Calculated properties

PW6B95-D3(BJ)//ωB97X-D3(BJ) gives the gas-phase protolysis Ti(N(CH3)2)2Cl2 + CH3OH → Ti(N(CH3)2)2(CH3O)Cl + HCl (remark: the same calculation in ωB97M-V missed its lab check on activation energies; the saddle lies below the separated products) an activation enthalpy at 298 K (from separated reactants, singlet path) of 16.6 kJ/mol. PBEsol gives a free-standing 4 nm thick (111) film of Co (Fm-3m) (20 atomic layers, 300 K, current along [10-1]) (remark: not checked against measurements; a lower magnetic state may have been missed) a ballistic conductance per width (Fermi level shifted by -0.2 eV) of 63.0 G₀/nm, a ballistic conductance per width (Fermi level shifted by -0.1 eV) of 64.9 G₀/nm, a ballistic conductance per width (Fermi level shifted by +0.1 eV) of 72.2 G₀/nm and a ballistic conductance per width (Fermi level shifted by +0.2 eV) of 74.1 G₀/nm. RPBE on r2SCAN geometries predicts that vacancy-mediated migration of Ta in Nb4N3 (I4/mmm) (occupying the Nb lattice site, associated with a missing Nb atom) (remark: the same calculation in r2SCAN missed its lab check) has an activation energy of diffusion at a fixed vacancy concentration of 3.24 eV. rev-vdW-DF2 gives the band of the O-H stretch of OH bonded to Si (one mode per cell) at the reacting site after the step Hf-O-H* + ZrCl4 → Hf-O-ZrCl3* + HCl (earlier: HfCl4 binds at O-H and loses Cl as HCl, then H2O replaces the grafted group's Cl with OH, releasing HCl (three times)) on α-cristobalite SiO2(101) surface with 4.9 single silanol groups per nm² (supercell cross-section 1.6 nm²) (remark: not checked against measurements; the product may have lower forms) an infrared intensity (per cell, field normal to the surface) of 2.3 km/mol.